First-principles data

harmonic transition-state theory on r²SCAN+rVV10//rev-vdW-DF2 run on reaction RuO(cod)* → RuO* + cod* on Ru(0001), cod: 1,5-cyclooctadiene (remark: the same calculation in rev-vdW-DF2 missed its lab check on barriers; the saddle has no imaginary mode on a rigid slab; DFT didn't follow the whole path) finished: log10 of the forward rate constant in s⁻¹ (200 °C) = -2.2, log10 of the forward rate constant in s⁻¹ (300 °C) = 0.2, log10 of the forward rate constant in s⁻¹ (400 °C) = 1.9, log10 of the backward rate constant in s⁻¹ (300 °C, per site at unit coverages) = 0.7
harmonic transition-state theory on RPBE//rev-vdW-DF2 run on CCHO* → CCO* + H* on Mo(111) finished: log10 of the forward rate constant in s⁻¹ (200 °C) = 8.1, log10 of the forward rate constant in s⁻¹ (300 °C) = 9.0, log10 of the forward rate constant in s⁻¹ (400 °C) = 9.7, log10 of the backward rate constant in s⁻¹ (300 °C, per site at unit coverages) = 5.1